Calculated properties

Compound; Case; Functional; Remark; Result
amorphous phase of In-Ga-Zn-O with 4:1:1 cation stoichiometry; "O atom (bonded to 2 In and 1 Ga; 3.78 Å from the defect) at an O vacancy with one H 2.9 Å away (charge -1; as H on metal; the missing O was bonded to 3 In and 1 Zn; the metals nearest to the vacant site are In at 1.9 Å, In at 2.1 Å, Zn at 2.2 Å, In at 2.2 Å and In at 3.6 Å)"; LAK on r2SCAN geometries; "such values missed their lab check; a learned potential made the glass; it may ionize in a larger cell; metals trap two of the electrons, and in HSE06 such forms are almost never as stable as charge +1"; NQCC C_Q for ¹⁷O 3.02 MHz
amorphous Ga-Zn mixed oxide with a molar Ga-to-Zn ratio of 2:1; "O atom (bonded to 3 Ga and 1 Zn; 2.90 Å from the defect) at an O vacancy holding two H (charge +2; as one H on metal and a hydroxyl; the missing O was bonded to 2 Ga and 1 Zn; nearest metals Ga at 1.7 Å, Zn at 2.0 Å, Ga at 2.5 Å, Zn at 2.9 Å and Ga at 3.1 Å)"; HSE06 on r2SCAN geometries; "such values missed their lab check; a learned potential made the glass; includes a lasting rearrangement of the glass"; NQCC C_Q for ¹⁷O -3.76 MHz
amorphous phase of In-Ga-Zn-O with 1:4:1 cation stoichiometry; "O atom (bonded to 3 Ga; 2.50 Å from the defect) at interstitial H (charge -1; as H on metal; nearest metals Zn at 1.6 Å, Ga at 1.8 Å, Ga at 2.4 Å, Ga at 2.8 Å and Ga at 2.9 Å)"; LAK on r2SCAN geometries; "such values missed their lab check; a learned potential made the glass; usually not the lowest form at this charge; includes a lasting rearrangement of the glass"; NQCC C_Q for ¹⁷O 4.72 MHz
amorphous phase of In-Ga-Zn-O with 2:1:2 cation stoichiometry; O atom (bonded to 2 In and 1 Ga at 1.86 to 2.17 Å), melt-quench model no. 5, without defects; LAK on r2SCAN geometries; "such values missed their lab check; a learned potential made the glass"; NQCC C_Q for ¹⁷O 5.04 MHz
amorphous In-Zn mixed oxide with a molar In-to-Zn ratio of 5:1; O atom (bonded to 2 In and 1 Zn at 1.89 to 2.09 Å), melt-quench model no. 5, without defects; r2SCAN with semicore states; "such values missed their lab check; a learned potential made the glass"; NQCC C_Q for ¹⁷O 5.35 MHz
amorphous phase of In-Ga-Zn-O with 2:3:1 cation stoichiometry; "O atom (bonded to 2 In and 1 Ga; 3.89 Å from the defect) at interstitial H (charge -1; as a hydroxyl; nearest metals Ga at 2.3 Å, Ga at 2.4 Å, In at 2.7 Å, In at 2.8 Å and In at 3.0 Å)"; LAK on r2SCAN geometries; "such values missed their lab check; a learned potential made the glass; metals trap two of the electrons, and in HSE06 such forms are almost never as stable as charge +1; includes a lasting rearrangement of the glass"; NQCC C_Q for ¹⁷O 3.32 MHz
amorphous phase of In-Ga-Zn-O with 2:1:3 cation stoichiometry; O atom (bonded to 2 In and 2 Zn at 1.95 to 2.25 Å), melt-quench model no. 4, without defects; LAK on r2SCAN geometries; "such values missed their lab check; a learned potential made the glass"; NQCC C_Q for ¹⁷O 1.47 MHz
amorphous Ga2O3; "O atom (bonded to 3 Ga; 3.95 Å from the defect) at an O vacancy holding one H (charge +1; as H on metal; the missing O was bonded to 3 Ga; nearest metals Ga at 1.9 Å, Ga at 2.1 Å, Ga at 2.1 Å, Ga at 3.0 Å and Ga at 3.2 Å)"; LAK on r2SCAN geometries; "such values missed their lab check; a learned potential made the glass"; NQCC C_Q for ¹⁷O 4.26 MHz
amorphous In-Ga mixed oxide with a molar In-to-Ga ratio of 3:1; O atom (bonded to 1 In and 2 Ga at 1.81 to 2.13 Å), melt-quench model no. 8, without defects; LAK on r2SCAN geometries; "such values missed their lab check; a learned potential made the glass"; NQCC C_Q for ¹⁷O 5.77 MHz
amorphous In-Ga mixed oxide with a molar In-to-Ga ratio of 1:5; O atom (bonded to 2 Ga at 1.82 Å), melt-quench model no. 4, without defects; r2SCAN with semicore states; "such values missed their lab check; a learned potential made the glass"; NQCC C_Q for ¹⁷O -6.41 MHz
amorphous Ga-Zn mixed oxide with a molar Ga-to-Zn ratio of 1:2; O atom (bonded to 1 Ga and 3 Zn at 1.83 to 2.26 Å), melt-quench model no. 4, without defects; LAK on r2SCAN geometries; "such values missed their lab check; a learned potential made the glass; the sign means little, as η is near 1"; NQCC C_Q for ¹⁷O 3.58 MHz
amorphous InGaZnO₄ generated with a cooling rate of 3 K/ps; "O atom (bonded to 1 In, 1 Ga and 2 Zn; 3.78 Å from the defect) at an O vacancy (charge +2; the missing O was bonded to 1 In and 1 Ga; nearest metals In at 2.3 Å, Zn at 2.9 Å, Ga at 3.1 Å, In at 3.2 Å and In at 3.3 Å)"; HSE06 on r2SCAN geometries; "such values missed their lab check; a learned potential made the glass; includes a lasting rearrangement of the glass"; NQCC C_Q for ¹⁷O 1.98 MHz
amorphous In-Ga mixed oxide with a molar In-to-Ga ratio of 1:2; "O atom (bonded to 2 In and 2 Ga; 3.93 Å from the defect) at interstitial H (charge +1; as a hydroxyl; nearest metals Ga at 2.5 Å, Ga at 2.6 Å, Ga at 2.8 Å, Ga at 2.9 Å and In at 3.1 Å)"; r2SCAN meta-GGA; "such values missed their lab check; a learned potential made the glass; includes a lasting rearrangement of the glass"; "NQCC C_Q for ¹⁷O -1.98 MHz; quadrupole asymmetry parameter η 0.39"
amorphous In-Zn mixed oxide with a molar In-to-Zn ratio of 1:2; "O atom (bonded to 1 In and 3 Zn; 2.89 Å from the defect) at interstitial H (charge -1; as a hydroxyl; nearest metals Zn at 2.2 Å, Zn at 2.2 Å, Zn at 2.6 Å, In at 2.7 Å and In at 2.9 Å)"; r2SCAN meta-GGA; "such values missed their lab check; a learned potential made the glass; it may ionize in a larger cell; metals trap two of the electrons, and in HSE06 such forms are almost never as stable as charge +1"; "NQCC C_Q for ¹⁷O -2.34 MHz; quadrupole asymmetry parameter η 0.52"
amorphous phase of In-Ga-Zn-O with 1:3:2 cation stoichiometry; "O atom (bonded to 2 In and 1 Ga; 2.73 Å from the defect) at an O vacancy (charge 0; the missing O was bonded to 2 Ga and 1 Zn; nearest metals Ga at 1.5 Å, Ga at 1.5 Å, Zn at 2.0 Å, Ga at 2.9 Å and Zn at 3.5 Å)"; HSE06 on r2SCAN geometries; "such values missed their lab check; a learned potential made the glass"; NQCC C_Q for ¹⁷O 4.46 MHz
amorphous In-Zn oxide (In:Zn = 2:1); "O atom (bonded to 2 In and 1 Zn; to 3 In and 1 Zn without the defect; 3.92 Å from the defect) at interstitial H (charge +1; as a hydroxyl; nearest metals Zn at 2.3 Å, Zn at 2.4 Å, In at 2.7 Å, Zn at 2.9 Å and In at 2.9 Å)"; HSE06 on r2SCAN geometries; "such values missed their lab check; a learned potential made the glass"; NQCC C_Q for ¹⁷O 2.62 MHz